First-principles data

formula & symmetry & system & functional & remark & magnetization M [Bohr magnetons per atom] \\
\hline
Co7Ir & #123 & - & MGGAC & - & 1.79 \\
TiTa4Fe5 & #123 & - & LDA & - & 0.35 \\
Mg4VO5 & #87 & spins 120° spiral & AM05 & - & 0.00 \\
Nb3Fe8Zn & P3m1 & - & HISS & not the ground state & 1.52 \\
BaMoSe3 & #194 & - & LDA & - & 0.26 \\
Sr3RuFe2S9 & #164 & - & r2SCAN & - & 0.78 \\
Ca2Ti2As2OCl2 & #139 & -1.5% biaxial strain in the (001) plane & HSE06 & - & 0.21 \\
FeIr4In3 & #123 & - & r2SCAN+rVV10 & - & 0.55 \\